Y2InGaC2O2 [P3m1, trigonal] / GGA-PBEsol / m_e* 0.66 m0
Lu6TeO12 [R-3, rhombohedral] / GGA-PBEsol / m_e* 0.63 m0
YHBrI [P-3m1, trigonal] / r2SCAN+D3(BJ) / m_e* 0.95 m0
Cd2SnSe3S [Cm, monoclinic] / r²SCAN / m_e* 0.19 m0
C8H7BrO2 [P-1, triclinic] / rVV10 (remark: doubtful) / m_e* 6.05 m0
Lu2Si2O7 [C2/m, monoclinic], at 4.5 GPa / GGA-PBEsol / m_e* 0.46 m0
Ga4TeSeS2 [P1, triclinic] / r2SCAN+D3(BJ) (remark: doubtful) / m_e* 0.29 m0
triclinic Ag2Mo2O7, under biaxial strain of +2% in the (100) plane / r2SCAN+rVV10 (remark: doubtful) / m_e* 1.96 m0
Ag2O3 [Fdd2, orthorhombic] / r²SCAN / m_e* 0.87 m0
BaCa5ZrO8 [Immm, orthorhombic] / r²SCAN / m_e* 0.71 m0
CsInSnF6 [P312, trigonal] / GGA-PBEsol (remark: doubtful) / m_e* 1.81 m0
Ba2SrPbS4 [P2/m, monoclinic], using the Ba2SrCaS4 cell parameters / LDA (remark: doubtful) / m_e* 0.42 m0
C14H16Cl2N2O6 [P-1, triclinic], at 4 GPa / r2SCAN+D3(BJ)-ATM (remark: doubtful) / m_e* 5.14 m0
AuBSe2 [I-42d, tetragonal] / GGA-PBEsol / m_e* 0.09 m0
CsRb2Ag3As2 [R-3m, rhombohedral], under biaxial strain of -4.5% in the (0001) plane / r²SCAN / m_e* 0.25 m0
monoclinic Y2O3 [C2/m, monoclinic], at 5 GPa / GGA-PBEsol / m_e* 1.08 m0
AgH2OCl [Pmma, orthorhombic], under biaxial strain of +2% in the (001) plane / MGGAC / m_e* 0.40 m0
SnO [Cmce], at 6 GPa / r2SCAN+D3(BJ) / m_e* 0.24 m0
Cs3KPd2H4 [Amm2, orthorhombic] / vdW-DF3-opt1 / m_e* 0.38 m0
SnCdSeTe [P63mc, hexagonal], using the SnZnSeTe cell parameters / r2SCAN+rVV10 / m_e* 0.41 m0
Y6WO12 [R-3, rhombohedral] / GGA-PBEsol (remark: doubtful) / m_e* 5.25 m0
body-centered cubic Ar / WC / m_e* 0.62 m0; vs experiment: Ar (solid, Fm-3m): electron mass = 0.5 m_e (from Wannier series of Xe impurity, impurity exciton spectra)
SnSO3 [P21/m, monoclinic] / GGA-PBEsol / m_e* 0.64 m0
C6H7NO3 [P21/m, monoclinic], at 1.5 GPa / LDA / m_e* 2.62 m0
LaCuOTe [P4/nmm, tetragonal] / LDA / m_e* 0.47 m0
C28H24N2O4S4 [P-1, triclinic], at 1 GPa / PBEsol+D3(BJ) / m_e* 1.96 m0
scheelite-type CaWO4 / SCAN / m_e* 3.28 m0
orthorhombic KAlO2, +1.6% biaxial strain parallel to (001), zero out-of-plane strain / HSE / m_e* 0.43 m0
MnS [P42/mnm, tetragonal], at 7.5 GPa / r²SCAN (remark: doubtful) / m_e* 1.61 m0
Sr2YTaO6 [P21/c], at 4 GPa / r²SCAN / m_e* 0.77 m0
Mg5ZnS4Te2 [P3m1, trigonal] / GGA-PBEsol / m_e* 0.23 m0
Ca4Hf3O10 [I4/mmm, tetragonal] / r²SCAN / m_e* 0.54 m0